First-principles data

DFT (r2SCAN) gives trigonal SrGe2 a mean imaginary part of the interband dielectric function from 800 to 2500 nm of 8.2. DFT (r2SCAN) gives Y4AlGe4 in C2/m a mean imaginary part of the interband dielectric function from 800 to 2500 nm of 25.